Calculated properties

When the reaction SiH2Cl2 → SiH2Cl* + Cl* (dissociative adsorption) on TiO2(101) (anatase), bare (1.16 nm² surface cell) is calculated with r2SCAN+rVV10, the pre-reaction HOMO level of the slab relative to E_vac is -7.85 eV and the slab LUMO energy relative to vacuum before the reaction step is -4.97 eV.
We ran DFT-r2SCAN on In(Cd)-Va(Te) in zinc-blende cadmium telluride (#216) (charge state -1) (remark: the vacancy's electrons may be shared out unevenly) and found that its Cd Bader charge (mean of 4 atoms, 4.9 Å from defect centre) is 0.59 e and its net Bader charge of one tellurium atom located 5.5 Å from the centre of the defect is -0.60 e.
When the carbon interstitial (C_i) in the vicinity of the Al2O3–4H-SiC(0001) interface (C-face (000-1) 4H-SiC/a-Al2O3 interface 2, 4.0 Å on the Al2O3 side, bonded to 1 Al + 2 O in the +2 state and to 5 Al in the -4 state) is calculated with DFT-r2SCAN (remark: one site in one model; a metastable level in HSE06; the glass itself may hold the carrier; includes a wider rearrangement of the stack; not converged with the cell's size; its depth differs with its charge; the same calculation in HSE06 missed its lab check), the E(0/-1) − EV in terms of the 4H-SiC valence band edge is 2.57 eV and the E(-2/-3) − EV in terms of the 4H-SiC valence band edge is 1.76 eV.
We ran rev-vdW-DF2//r2SCAN+rVV10 on the etch step (*N)2(*NH)Si(OH) + HCl(g) → (*N)2(*NH)SiCl + H2O(g) (HCl replacing OH) on β-Si3N4(0001) surface with 6.0 NH2 groups and 6.0 NH groups per nm² (1.50 nm² supercell) (remark: r2SCAN+rVV10 missed its lab check on barriers; a higher saddle may lie on the way; a proton is already shared or passed in the adsorbed state) and found that its energy barrier from the adsorbed reactants to the transition state is 2.25 eV.
When a bilayer of GaSe-type GaInS2 (S-In-Ga-S from the bottom) on GaSe-type GaInS2 (S-Ga-In-S from the bottom) with its upper layer shifted 7/12 of the cell's long diagonal from AbbA AccA stacking (sites lettered from the bottom, anions in capitals, AbbA BaaB is at 1/3) is calculated with r2SCAN+rVV10 (remark: not checked against measurements), the relative stacking energy (reference: AbbA BaaB) is 12.85 meV per unit cell and the vdW gap d_vdW (atomic plane to atomic plane) is 3.153 Å.
When the Ru(Ge) defect in argutite (germanium dioxide) is calculated with DD-RSH-CAM (remark: a further charge may be stable), the lowest stable charge state is -1 e.
When the first intermediate on the reaction path for Si–Sn cleavage by HF2⁻(aq) in SiGeSn modeled as the SiH2(OH)-SnH3 cluster (3 further explicit waters, etchant at 1 mol/L, associative path; at this point: adduct) is calculated with B3LYP-D4/C-PCM, the interatomic distance r(Si-Sn) for the bond to the departing group is 2.599 Å, the length of the new Si-F bond is 1.830 Å and the ∠(new ligand–central atom–leaving group) is 88 degrees.
We ran PBEsol at r2SCAN's lattice on Si on C's site next to a vacancy of C in 4H-SiC (P63mc) (4H polytype, charge +1, C1 symmetry, local vibrational mode: the highest of 2, in a phonon gap) (remark: its lab check passed, but had no case like this) and found that its harm. freq. is 639 1/cm.
We ran r2SCAN+rVV10 on the reaction Fe(NH3)* + NH3(g) → Fe(NH3)2* at a top Fe atom (originally bonded to 5 Cl) on (10-14) FeCl2 surface (surface unit cell of 1.50 nm²) (remark: not checked against measurements) and found that its reaction energy for uptake of the ligand is -0.80 eV.
We ran HSE06-D3(BJ)//r2SCAN+rVV10 on the reaction O-Ru(C5H5)* + H2O → O-Ru(OH)* + CpH (co-reactant's ligand exchange; following O-H* + RuCp2 → O-Ru(C5H5)* + CpH; the grafted Ru is bonded to one O and one OH of the surface) on SiO2(101) surface (α-cristobalite) bearing 4.9 OH/nm² as single silanols (surface cell area 1.63 nm²) (remark: not checked against measurements; the product has a lower form) and found that its reaction energy after desorption of the gaseous product, relative to the separated reactants is 2.34 eV, its E(adsorbed products) − E(separated reactants), before desorption is 0.23 eV and its desorption energy E_des (gaseous product) is 2.11 eV.
When the reaction Sn(CF3COO)* + 3 F* → Sn vacancy + SnF3(CF3COO)(g) at a top Sn atom (originally bonded to 6 F) on (001) SnF4 surface (surface unit cell of 1.65 nm²) is calculated with RPBE//r2SCAN+rVV10 (remark: not checked against measurements), the energy to desorb the etch product is 1.04 eV.
When a surface Zn atom (bonded to 4 O; 1.2 Å below the adsorbate-free surface's top heavy atom; one of 2 alike) beside the adsorbed product of the step O-H* + In(acac)3 → O-In(acac)2* + Hacac on hydroxylated wurtzite ZnO(0001) (5.6 bridging OH/nm²) (at a coverage of 0.92/nm²) is calculated with PBEsol ΔSCF on r2SCAN+rVV10 geometries (remark: its lab check passed, but had no case like this; the slab has an unscreened polarization field; the slab's own field lowers the top's lines by roughly 0.2 eV against the substrate's; its calibration, in a metal, may not carry over; the product may have lower forms), the Zn 2p3/2 BE (vs. E_vac of the adsorbate-free surface, one-point calibration to experiment) is 1024.30 eV.
We ran RPBE on a gallium dangling bond back-bonded to three nitrogen atoms near the interface of SiO2 on polar Al0.25Ga0.75N faces (0.6 Å into the Al0.25Ga0.75N from interface 1, the metal face, (0001), of Al0.25Ga0.75N against SiO2, total charge 0, reaction: among the atoms of Ga• + NH3, a step that breaks Ga-N and N-H and forms Al-N and Ga-H) (remark: one path at one site in one model; an end point may not be fully relaxed; the path dips below its end; not checked against measurements) and found that its total-energy change from initial to final state is 0.85 eV.
When Al0.75Sc0.25N in the flat-layer P6_3/mmc-type hexagonal structure (planarity imposed), cation sites 6.25% occupied by Zr and 2.08% vacant for charge neutrality (epitaxially strained to the (0001) plane of the wurtzite phase at -1% biaxial strain, single Al32Sc12Zr3N48 SQS) is calculated with DFT (LDA) (remark: not checked against measurements), the total energy difference with respect to the wurtzite-phase film is 212.1 meV per formula unit.
We ran DFT-r2SCAN on an O atom (bonded to 2 In and 1 Zn; 3.64 Å from the defect) at an O vacancy with one H 2.3 Å away (charge -1; as H on metal; the missing O was bonded to 2 In and 1 Ga; the metals nearest to the vacant site are Ga at 1.4 Å, In at 1.8 Å, In at 2.2 Å, Ga at 3.3 Å and Zn at 3.5 Å) in a-InGaZnO4 cooled at a rate of 3 × 10¹² K/s (remark: not checked against measurements; a learned potential made the glass; metals trap two of the electrons, and in HSE06 such forms are almost never as stable as charge +1; without the cell's charged background, about 0.2 eV higher per unit of positive charge; with the core hole its sign may differ) and found that its O 1s binding energy shift in the initial-state approximation, relative to the O mean in the pristine film is -0.47 eV and its initial-state chemical shift of the O 1s XPS binding energy from the same atom's defect-free value is -0.02 eV.
We ran r2SCAN+rVV10 on N2/GaAs(110), clean surface (adsorbed as the whole molecule, 0.74 per square nanometre) and found that its adsorbate net charge from Bader analysis is -0.02 e and its adsorbate-induced shift of the vacuum level is -0.10 eV.